First-principles data

1. Li5VO2F4 (space group C2/m): r2SCAN+U formation energy -2.94 eV per atom
2. α-NaTiO(PO4): DFT (r2SCAN) formation energy -2.81 eV per atom
3. K3LuSi2O6(OH)2 (space group P-1): DFT (r2SCAN) formation energy -2.58 eV per atom
4. β-molybdenum monoboride (space group No. 63): DFT (r2SCAN) formation energy -0.52 eV per atom [observed: MoB (phase not stated): formation enthalpy = -21 kcal/mol, or -0.455 eV/atom (298 K)]
5. In3CrO6 (space group P1): r2SCAN+U formation energy -2.00 eV per atom
6. Chevrel-phase Li2Mo3S4: B3LYP formation energy -1.07 eV per atom
7. rubidium thallium fluoride (RbTlF4) (space group No. 57): DFT (r2SCAN) formation energy -2.40 eV per atom
8. potassium silver arsenide (KAg4As2) (space group No. 166): r2SCAN+rVV10 formation energy -0.13 eV per atom
9. thorium copper tin hydride (ThCuSnH) (space group No. 156): DFT (r2SCAN) formation energy -0.57 eV per atom
10. Na2TiTeO6 (space group No. 146): DFT (r2SCAN) formation energy -2.13 eV per atom
11. Sc2CBr2 (space group No. 164): HSE06+D3 formation energy -1.52 eV per atom
12. Lu-Sc-Ir compound LuScIr2 (space group No. 225): DFT (r2SCAN) formation energy -1.04 eV per atom